Simulation summary

With LAK on r2SCAN geometries, we obtain for an O atom (bonded to 1 In and 3 Zn; 3.33 Å from the defect) at an O vacancy with one H 3.5 Å away (charge -1; as H on metal; the missing O was bonded to 1 In and 3 Zn; the metals nearest to the vacant site are Zn at 1.5 Å, Zn at 2.0 Å, Zn at 2.1 Å, In at 2.1 Å and In at 3.5 Å) in amorphous oxide of In and Zn in the atomic ratio 1:3 (remark: such values missed their lab check; a learned potential made the glass; it may ionize in a larger cell; metals trap two of the electrons, and in HSE06 such forms are almost never as stable as charge +1; the sign means little, as η is near 1) a NQCC C_Q for ¹⁷O of 2.71 MHz.
With PBEsol on HSE06 geometries, we obtain for a Mg–N defect pair (Mg_Si–N_C) in 4H-SiC (P63mc) (4H polytype, charge state +1, S = 1, at the hexagonal C and quasi-cubic Si sites, approximately Cs symmetry) (remark: such values missed their lab check; not corrected for spin contamination; values under 150 MHz may be the supercell's) a DSS of 1066 MHz and a magnitude of the spin-spin contribution to the fine-structure parameter E of 99 MHz.
Calculations on a Li dopant on a Ga site in beta-Ga2O3 (C2/m) (charge 0, spin 1, on the Ga site with 4 O at a mean 1.84 Å, about C1 symmetry, nucleus: O with 3 Ga at 1.85 to 1.93 Å, 2.72 Å from the atom with the most spin) with HSE06 yield an oxygen-17 hyperfine interaction tensor eigenvalue closest to zero of 0.19 MHz, an oxygen-17 hyperfine interaction tensor eigenvalue with the middle absolute value of -1.63 MHz, a ¹⁷O HFC principal value Aii (greatest in magnitude) of -10.2 MHz and a core correction A1c to the ¹⁷O Fermi-contact hyperfine coupling of 3.14 MHz.
With ωB97X-D3(BJ), we obtain for the transition state of the gas-phase ligand exchange PtH(CH3)(cod) + BH3 → PtH2(cod) + BH2CH3 (singlet path; cod: 1,5-cyclooctadiene) a modulus of the imaginary frequency ω‡ of 176 cm^-1, a r(Pt–B) for the extra bond linking the two reactants of 2.51 Å, a Mayer bond order (MBO) of the additional Pt–B bond linking the reactants of 0.23 and a net Hirshfeld charge on the first reactant moiety of 0.28 e.